crystal, symmetry, system, method, energy of substitution [eV]
InGaZnO4, R3m, "Ga-site Al, site fraction 1/4", DFT-PBE, -2.8